First-principles data

- Mg3AuSn [Pmma, #51], Mössbauer signal from 119Sn nuclei: r2SCAN Sn IS vs. CaSnO3 or SnO2 2.34 mm/s, quadrupole splitting ΔE_Q of Sn -0.90 mm/s, V_zz at the Sn nucleus 10.8 ×10²¹ V/m², Sn quadrupolar asymmetry parameter η_Q 0.06
- TiSnSe4 [P2/m], 119Sn Mössbauer spectrum: r²SCAN+rVV10 Sn IS vs. CaSnO3 or SnO2 1.55 mm/s, quadrupole splitting ΔE_Q of Sn -0.44 mm/s, V_zz at the Sn nucleus 5.17 ×10²¹ V/m², Sn quadrupolar asymmetry parameter η_Q 0.34
- Cr4SnGeC2 [P-6m2, #187], Mössbauer signal from 119Sn nuclei: r2SCAN Sn IS vs. CaSnO3 or SnO2 2.00 mm/s, quadrupole splitting ΔE_Q of Sn 1.93 mm/s, V_zz at the Sn nucleus -23.3 ×10²¹ V/m², Sn quadrupolar asymmetry parameter η_Q 0.00
- Sr2Ag3Al4Sn [P-4m2], 119Sn Mössbauer spectrum: r2SCAN Sn IS vs. CaSnO3 or SnO2 1.90 mm/s, quadrupole splitting ΔE_Q of Sn 0.85 mm/s, V_zz at the Sn nucleus -10.2 ×10²¹ V/m², Sn quadrupolar asymmetry parameter η_Q 0.00
- Na2MnSn2S6 [C2/m], 119Sn Mössbauer spectrum: r2SCAN Sn IS vs. CaSnO3 or SnO2 1.09 mm/s, quadrupole splitting ΔE_Q of Sn -0.26 mm/s, V_zz at the Sn nucleus 3.15 ×10²¹ V/m², Sn quadrupolar asymmetry parameter η_Q 0.09
- LiLaSnTe3 [P2_1/m, #11], Mössbauer signal from 119Sn nuclei: r²SCAN+rVV10 Sn IS vs. CaSnO3 or SnO2 3.70 mm/s, quadrupole splitting ΔE_Q of Sn 0.46 mm/s, V_zz at the Sn nucleus -5.41 ×10²¹ V/m², Sn quadrupolar asymmetry parameter η_Q 0.46
- Rh5Zn4Sn [P4/mmm, #123], Mössbauer signal from 119Sn nuclei: r2SCAN Sn IS vs. CaSnO3 or SnO2 1.16 mm/s, quadrupole splitting ΔE_Q of Sn 0.26 mm/s, V_zz at the Sn nucleus -3.11 ×10²¹ V/m², Sn quadrupolar asymmetry parameter η_Q 0.00
- Cu2SnTe4 [I-42m, #121], Mössbauer signal from 119Sn nuclei: r²SCAN+rVV10 Sn IS vs. CaSnO3 or SnO2 2.09 mm/s, quadrupole splitting ΔE_Q of Sn -0.14 mm/s, V_zz at the Sn nucleus 1.74 ×10²¹ V/m², Sn quadrupolar asymmetry parameter η_Q 0.00
- Cs2MnSnTe4 [Fddd, #70], Mössbauer signal from 119Sn nuclei: r²SCAN+rVV10 Sn IS vs. CaSnO3 or SnO2 1.75 mm/s, quadrupole splitting ΔE_Q of Sn 0.03 mm/s, V_zz at the Sn nucleus -0.30 ×10²¹ V/m², Sn quadrupolar asymmetry parameter η_Q 0.70
- MgNiRuSn [F-43m, #216], Mössbauer signal from 119Sn nuclei: r2SCAN Sn IS vs. CaSnO3 or SnO2 1.23 mm/s, quadrupole splitting ΔE_Q of Sn 0.00 mm/s
- KZrSnF7 [Pmna, #53], Mössbauer signal from 119Sn nuclei: r2SCAN Sn IS vs. CaSnO3 or SnO2 3.61 mm/s, quadrupole splitting ΔE_Q of Sn 1.68 mm/s, V_zz at the Sn nucleus -20.1 ×10²¹ V/m², Sn quadrupolar asymmetry parameter η_Q 0.18
- Mg2AgSn [P4/mmm, #123], Mössbauer signal from 119Sn nuclei: r2SCAN Sn IS vs. CaSnO3 or SnO2 2.53 mm/s, quadrupole splitting ΔE_Q of Sn 0.37 mm/s, V_zz at the Sn nucleus -4.49 ×10²¹ V/m², Sn quadrupolar asymmetry parameter η_Q 0.00
- SnO [Pmn2_1, #31], Mössbauer signal from 119Sn nuclei: r²SCAN+rVV10 Sn IS vs. CaSnO3 or SnO2 2.75 mm/s, quadrupole splitting ΔE_Q of Sn 2.11 mm/s, V_zz at the Sn nucleus -24.8 ×10²¹ V/m², Sn quadrupolar asymmetry parameter η_Q 0.39
- Ag2Au2Sn [P4/mbm, #127], Mössbauer signal from 119Sn nuclei: r2SCAN Sn IS vs. CaSnO3 or SnO2 2.47 mm/s, quadrupole splitting ΔE_Q of Sn -0.74 mm/s, V_zz at the Sn nucleus 8.96 ×10²¹ V/m², Sn quadrupolar asymmetry parameter η_Q 0.00
- YMgSn [I4/mmm, #139], Mössbauer signal from 119Sn nuclei: r2SCAN Sn IS vs. CaSnO3 or SnO2 1.83 mm/s, quadrupole splitting ΔE_Q of Sn -0.54 mm/s, V_zz at the Sn nucleus 6.48 ×10²¹ V/m², Sn quadrupolar asymmetry parameter η_Q 0.00
- SrSnS2 [P2_1/c, #14], Mössbauer signal from 119Sn nuclei: r²SCAN+rVV10 Sn IS vs. CaSnO3 or SnO2 3.07 mm/s, quadrupole splitting ΔE_Q of Sn 1.32 mm/s, V_zz at the Sn nucleus -15.8 ×10²¹ V/m², Sn quadrupolar asymmetry parameter η_Q 0.25
- AgPdSnSe4 [Imma, #74], Mössbauer signal from 119Sn nuclei: r2SCAN Sn IS vs. CaSnO3 or SnO2 1.61 mm/s, quadrupole splitting ΔE_Q of Sn 0.51 mm/s, V_zz at the Sn nucleus -6.16 ×10²¹ V/m², Sn quadrupolar asymmetry parameter η_Q 0.07
- NiAuSn [F-43m, #216], Mössbauer signal from 119Sn nuclei: r2SCAN Sn IS vs. CaSnO3 or SnO2 1.83 mm/s, quadrupole splitting ΔE_Q of Sn 0.00 mm/s
- Mg2SnO4 [Pbam], 119Sn Mössbauer spectrum: r2SCAN Sn IS vs. CaSnO3 or SnO2 0.15 mm/s, quadrupole splitting ΔE_Q of Sn -0.49 mm/s, V_zz at the Sn nucleus 5.46 ×10²¹ V/m², Sn quadrupolar asymmetry parameter η_Q 0.68
- Y2InSn [P4/mmm, #123], Mössbauer signal from 119Sn nuclei: r2SCAN Sn IS vs. CaSnO3 or SnO2 1.93 mm/s, quadrupole splitting ΔE_Q of Sn 1.39 mm/s, V_zz at the Sn nucleus -16.8 ×10²¹ V/m², Sn quadrupolar asymmetry parameter η_Q 0.00
- BaSnF4 [Cmcm], 119Sn Mössbauer spectrum: r2SCAN Sn IS vs. CaSnO3 or SnO2 3.20 mm/s, quadrupole splitting ΔE_Q of Sn 2.16 mm/s, V_zz at the Sn nucleus -25.9 ×10²¹ V/m², Sn quadrupolar asymmetry parameter η_Q 0.16
- Ba2Zn4Al3Sn [P-4m2], 119Sn Mössbauer spectrum: r2SCAN Sn IS vs. CaSnO3 or SnO2 2.03 mm/s, quadrupole splitting ΔE_Q of Sn 1.17 mm/s, V_zz at the Sn nucleus -14.1 ×10²¹ V/m², Sn quadrupolar asymmetry parameter η_Q 0.00
- Ca2Au4Ga3Sn [P-4m2], 119Sn Mössbauer spectrum: r2SCAN Sn IS vs. CaSnO3 or SnO2 1.92 mm/s, quadrupole splitting ΔE_Q of Sn 0.74 mm/s, V_zz at the Sn nucleus -8.92 ×10²¹ V/m², Sn quadrupolar asymmetry parameter η_Q 0.00
- LaMg2InSn [I4mm, #107], Mössbauer signal from 119Sn nuclei: r2SCAN Sn IS vs. CaSnO3 or SnO2 1.85 mm/s, quadrupole splitting ΔE_Q of Sn -0.87 mm/s, V_zz at the Sn nucleus 10.5 ×10²¹ V/m², Sn quadrupolar asymmetry parameter η_Q 0.00
- La4SnCBi [Cmcm], 119Sn Mössbauer spectrum: r2SCAN Sn IS vs. CaSnO3 or SnO2 1.84 mm/s, quadrupole splitting ΔE_Q of Sn 0.60 mm/s, V_zz at the Sn nucleus -7.24 ×10²¹ V/m², Sn quadrupolar asymmetry parameter η_Q 0.16
- Rb4Au7Sn2 [R-3m, #166], Mössbauer signal from 119Sn nuclei: r2SCAN Sn IS vs. CaSnO3 or SnO2 1.80 mm/s, quadrupole splitting ΔE_Q of Sn -0.51 mm/s, V_zz at the Sn nucleus 6.13 ×10²¹ V/m², Sn quadrupolar asymmetry parameter η_Q 0.00
- MnSn(BO3)2 [R-3], 119Sn Mössbauer spectrum: r2SCAN Sn IS vs. CaSnO3 or SnO2 0.04 mm/s, quadrupole splitting ΔE_Q of Sn 0.14 mm/s, V_zz at the Sn nucleus -1.69 ×10²¹ V/m², Sn quadrupolar asymmetry parameter η_Q 0.00
- YNi2Sn2 [C2/m, #12], Mössbauer signal from 119Sn nuclei: r2SCAN Sn IS vs. CaSnO3 or SnO2 1.71 mm/s, quadrupole splitting ΔE_Q of Sn -1.60 mm/s, V_zz at the Sn nucleus 17.4 ×10²¹ V/m², Sn quadrupolar asymmetry parameter η_Q 0.83
- CaSn2O2(PO4)2 [Fddd, #70], Mössbauer signal from 119Sn nuclei: r2SCAN Sn IS vs. CaSnO3 or SnO2 0.23 mm/s, quadrupole splitting ΔE_Q of Sn 2.79 mm/s, V_zz at the Sn nucleus -33.5 ×10²¹ V/m², Sn quadrupolar asymmetry parameter η_Q 0.19
- Ba2Sr3Al5Sn [P-6m2, #187], Mössbauer signal from 119Sn nuclei: r2SCAN Sn IS vs. CaSnO3 or SnO2 1.96 mm/s, quadrupole splitting ΔE_Q of Sn 0.19 mm/s, V_zz at the Sn nucleus -2.33 ×10²¹ V/m², Sn quadrupolar asymmetry parameter η_Q 0.00
- AlSnBrCl4 [C2/m, #12], Mössbauer signal from 119Sn nuclei: r²SCAN+rVV10 Sn IS vs. CaSnO3 or SnO2 4.08 mm/s, quadrupole splitting ΔE_Q of Sn 1.21 mm/s, V_zz at the Sn nucleus -13.2 ×10²¹ V/m², Sn quadrupolar asymmetry parameter η_Q 0.81
- Ti8PtSn2 [C2/m, #12], Mössbauer signal from 119Sn nuclei: r2SCAN Sn IS vs. CaSnO3 or SnO2 1.58 mm/s, quadrupole splitting ΔE_Q of Sn -0.40 mm/s, V_zz at the Sn nucleus 4.79 ×10²¹ V/m², Sn quadrupolar asymmetry parameter η_Q 0.33